DFT results

A15 Mo3Al, Mo-site Bi (Bi_Mo), doped with 4.17% bismuth by HSE06 hybrid DFT → average DOS within approximately ±0.4 eV of the Fermi level 0.401 states/eV per atom
Mg2AlGa3Ge2N8 (space group Cm, no. 8) by PET-OMAD-S (machine-learned potential) → ΔHf -0.64 eV per atom